When WS₂ (tungsten(IV) sulfide) [P6₃/mmc, hexagonal] (under 3 GPa) is calculated with vdW-DF, the ΔH relative to R3m is 1.95 meV per atom.